{"formula": "CdBe₇S₅Se₃", "sg": "P3m1, trigonal", "xc": "DFT (PBEsol)", "lowest q = 0 optical phonon frequency ν_opt (minus sign if imaginary) [cm^-1]": 38.07}
{"formula": "CaCrMnP2", "sg": "I-4m2", "xc": "DFT (PBEsol)", "lowest q = 0 optical phonon frequency ν_opt (minus sign if imaginary) [cm^-1]": 197.5}
{"formula": "AuSn₂Sb", "sg": "R3̄m, rhombohedral", "case": "+3% biaxial strain parallel to (0001)", "xc": "DFT (PBEsol)", "lowest q = 0 optical phonon frequency ν_opt (minus sign if imaginary) [cm^-1]": 65.16}
{"formula": "Sr₆Te₂S₃Se", "sg": "C2, monoclinic", "xc": "r2SCAN meta-GGA", "lowest q = 0 optical phonon frequency ν_opt (minus sign if imaginary) [cm^-1]": 70.84, "ε_∞ (isotropic average)": 4.745, "n_avg (long-wavelength limit, mean over directions)": 2.178}
{"formula": "LaCdAsO", "sg": "P4/nmm", "case": "on the lattice of LaZnAsO", "xc": "DFT-LDA", "lowest q = 0 optical phonon frequency ν_opt (minus sign if imaginary) [cm^-1]": 76.09}
{"formula": "CaYPt₂", "sg": "P4/mmm, tetragonal", "xc": "DFT-LDA", "lowest q = 0 optical phonon frequency ν_opt (minus sign if imaginary) [cm^-1]": 78.59}
{"formula": "Ti₂Mo₂N₃", "sg": "I4/mmm, tetragonal", "xc": "DFT (PBEsol)", "lowest q = 0 optical phonon frequency ν_opt (minus sign if imaginary) [cm^-1]": 133.0, "basal-plane resistivity due to electron-phonon scattering at 300 K [micro-ohm cm]": 21.17, "phonon-limited electrical resistivity ρ_c at 300 K [micro-ohm cm]": 16.11, "λ_ep": 0.554, "mean free path l_e of conduction electrons at 300 K [nm]": 5.296}
{"formula": "Rb₂CsNbSe₄", "sg": "I4̄2m, tetragonal", "xc": "SevenNet-0 (machine-learned potential)", "remark": "doubtful: it relaxed to a cell whose proportions differ from the given one's by over 8%", "lowest q = 0 optical phonon frequency ν_opt (minus sign if imaginary) [cm^-1]": 12.21}
{"formula": "Rb₂YGaBr₆", "sg": "R3̄, rhombohedral", "xc": "HSE06 hybrid DFT", "lowest q = 0 optical phonon frequency ν_opt (minus sign if imaginary) [cm^-1]": 16.75}
{"formula": "NiAlGe", "sg": "F-43m", "case": "+2.4% uniaxial strain along [110]", "xc": "SevenNet-l3i5 (machine-learned potential)", "lowest q = 0 optical phonon frequency ν_opt (minus sign if imaginary) [cm^-1]": 183.7}
{"formula": "dinickel germanide", "sg": "P6₃/mmc, hexagonal", "case": "-2% biaxial strain parallel to (0001)", "xc": "PET-OMat-S (machine-learned potential)", "lowest q = 0 optical phonon frequency ν_opt (minus sign if imaginary) [cm^-1]": 90.19}
{"formula": "Al₅PSb₄", "sg": "I4̄, tetragonal", "xc": "PET-OMat-S+D3(BJ) (machine-learned potential)", "lowest q = 0 optical phonon frequency ν_opt (minus sign if imaginary) [cm^-1]": 81.99, "orientation-averaged phonon thermal conductivity at 300 K [W/m·K]": 25.22, "lattice thermal conductivity perpendicular to the c axis at 300 K [W/m·K]": 25.71, "κ_ph ∥ c at 300 K [W/m·K]": 24.26, "mean phonon thermal conductivity κ_ph at 300 K, excluding phonon-isotope scattering [W/m·K]": 25.55}
{"formula": "W2MoSiC4", "sg": "P3m1", "xc": "PET-OMat-S (machine-learned potential)", "lowest q = 0 optical phonon frequency ν_opt (minus sign if imaginary) [cm^-1]": 65.22}
{"formula": "HfIn₂Tl", "sg": "I4̄m2, tetragonal", "xc": "optB88-vdW", "lowest q = 0 optical phonon frequency ν_opt (minus sign if imaginary) [cm^-1]": 41.10}
{"formula": "Pt5Au", "sg": "P4/mmm", "xc": "DFT (PBEsol)", "lowest q = 0 optical phonon frequency ν_opt (minus sign if imaginary) [cm^-1]": 48.33}
{"formula": "HgZn2CdSSe3", "sg": "Cm", "case": "-1.5% biaxial strain in the (001) plane", "xc": "PET-OMat-S (machine-learned potential)", "lowest q = 0 optical phonon frequency ν_opt (minus sign if imaginary) [cm^-1]": 24.94}